When CuCdSr4P2As2 (space group Cm, No. 8) is calculated with r²SCAN, the calculated bandgap energy is 0.00 eV.